Simulation summary

DFT-PBE predicts that a neutral missing phosphorus atom in cubic Ca3PCl3 [Pm-3m] (simulation box of 28 atoms) has a calculated maximum gap around the Fermi energy of 1.042 eV and a calculated E_gap (HOMO-LUMO) of 0.000 eV.